## gaseous CH2Cl2, name: dichloromethane
G0W0@ωB97X-D3(BJ)//ωB97X-D3(BJ) results
remark: not checked against measurements
ionization energy of occupied level 6, counted from the highest, degenerate levels grouped: 21.8 eV
ionization energy of occupied level 7, counted from the highest, degenerate levels grouped: 25.3 eV
ionization energy of occupied level 8, counted from the highest, degenerate levels grouped: 28.2 eV

## gaseous GeBr4, name: germanium tetrabromide
G0W0@ωB97X-D3(BJ)//ωB97X-D3(BJ) results
remark: not checked against measurements
ionization energy of occupied level 6, counted from the highest, degenerate levels grouped: 24.6 eV
ionization energy of occupied level 7, counted from the highest, degenerate levels grouped: 25.7 eV